[MEAM (force field)] CuAg4 [C2/c], (001) surface plane, 4.6 Å thick layer: surface energy = 0.80 J/m2
[DFT (r2SCAN)] Cu3Au-type Cu3Pt, Be_{Cu} center, site fraction 1/24: density of states within about 0.4 eV of the Fermi level = 0.373 states/eV per atom
[hybrid DFT (HSE06)] Mn2SrSb2 [P-3m1], Te_{Sb} center, site fraction 1/12 (remark: doubtful: it includes the strain energy of another functional's geometry): substitution energy = 0.01 eV
[r2SCAN+SOC] Sr2MgCu3As4 [P-4m2], neutral Cu vacancy (5-fold site), 40-atom cell, from the pure elements (remark: doubtful: it includes the strain energy of another functional's geometry): formation energy = 0.38 eV